Computed values

| formula | space group | system | measured | functional | remark | result |
|---|---|---|---|---|---|---|
| NbPd2 | Immm, orthorhombic | +3% [100] uniaxial strain | - | GGA-PBEsol | - | average volume per atom 15.4 Å³ per atom |
| Cs2NiRhS4 | P2/c, monoclinic | -2% [010] uniaxial strain | - | HSE | - | average volume per atom 22.0 Å³ per atom |
| C4H8N2O4 | C2/m, monoclinic | [100]–[010] shear strain: +3.6% | - | rVV10 | doubtful | directionally averaged hole effective mass (harmonic mean) 5.429 m₀ |
| HfZr3Mo2Si4 | Amm2, orthorhombic | under biaxial strain of -2% in the (001) plane | - | HSE | - | average volume per atom 16.4 Å³ per atom |
| Y2CBrCl | Cm, monoclinic | R3m ordering | - | rev-vdW-DF2 | - | ΔE relative to the P1 configuration 0.925 meV atom⁻¹ |
| Cr3RuAl4 | P4/mmm, tetragonal | - | - | GGA-PBEsol | - | net spin moment 1.03 Bohr magnetons per atom |
| TiPt2Se3Te3 | P31m | - | - | rev-vdW-DF2 | - | average volume per atom 24.0 Å³ per atom |
| Mn2VGa3 | P4/mmm, tetragonal | - | - | PET-OMat-S (machine-learned potential) | - | C44 76.78 GPa; highest phonon frequency at q = 0 for the cell used in the calculation 267.5 cm⁻¹; VRH Poisson's ratio 0.297; longitudinal acoustic velocity (polycrystalline average) 5.042 km s⁻¹; v_t (polycrystal) 2.709 km s⁻¹; Debye temperature Θ_D from the average sound velocity 376.9 K |
| NbPt4Se8Te2 | P3m1, trigonal | - | - | r2SCAN+D3(BJ) | - | average volume per atom 22.4 Å³ per atom |
| UAgSi | P63/mmc, hexagonal | - | - | r²SCAN | doubtful | average volume per atom 19.1 Å³ per atom |
| PbMgS2 | P3m1 | at 4 GPa | - | AM05 | - | m_e* 0.47 m₀ |
| NaSbSe2 | R-3m, rhombohedral | - | NaSbSe2 (Fm-3m): band gap = 1.3 eV (298 K, approximate) | GGA-PBEsol | - | calculated energy band gap 0.58 eV |
| Sc4ZrFe5 | P4/mmm, tetragonal | at p = 4 GPa | - | HSEsol | doubtful | calculated energy band gap 0.00 eV |
| Sr2Zn4GeSi3 | P-4m2 | -1% biaxial strain in the (001) plane | - | PBEsol+D3 | - | DOS near E_F (about ±0.2 eV) 0.189 states/eV per atom |
| A15 Ti3Ir | Pm-3n, cubic | +2.25% [110] uniaxial strain | - | GGA-PBEsol | - | E_strained − E_unstrained -0.001 meV atom⁻¹; uniaxial stress (+ tensile, − compressive) 1.345 GPa |
| HfCrN | P4/nmm, tetragonal | - | - | r2SCAN+rVV10 | - | DOS near E_F (about ±0.2 eV) 0.489 states/eV per atom |